Simulation summary

## underdense amorphous InGaZnO4 of density 4.75 g/cm³, O atom (bonded to 1 Ga and 2 Zn; to 1 In, 1 Ga and 2 Zn without the defect; 3.02 Å from the defect) at an O vacancy (charge 0; the missing O was bonded to 1 In and 2 Zn; nearest metals In at 2.0 Å, Zn at 2.2 Å, Zn at 2.6 Å, Ga at 3.1 Å and Ga at 3.3 Å)
DFT (r2SCAN) results
remark: not checked against measurements; a learned potential made the glass; includes a lasting rearrangement of the glass; with the core hole its sign may differ
O 1s BE shift (initial state only) vs. mean O BE of the defect-free film: -0.35 eV
ΔE_B(O 1s, initial state) with respect to the same site in the defect-free cell: -0.32 eV